Simulation summary

PBEsol predicts that In3Y2LaSe6 [C2/m] (ordered C2/m structure with 56% unlike-atom pairs) has a mean atomic volume of 28.2 A^3/atom.
r²SCAN predicts that PbCu2SrSb2 [P-3m1] has a calculated Eg of 0.00 eV.
rVV10 gives C5H8Se3 [C2/c] (at the lattice parameters of C5H8Te3) a calculated Eg of 1.62 eV.
HSE06 predicts that V3TiSi2C6 [P3m1] (at the lattice parameters of TiMo3Si2C6) has a calculated Eg of 0.00 eV.